First-principles data

r2SCAN predicts that Mg<sub>8</sub>Au<sub>2</sub>Ga (C2/m, no. 12) has an elastic constant (C44) of 44.1 GPa, an elastic constant (C55) of 17.0 GPa, an elastic constant (C66) of 29.0 GPa, an elastic constant (C15) of -9.1 GPa, an elastic constant (C25) of 1.7 GPa and an elastic constant (C35) of 6.4 GPa.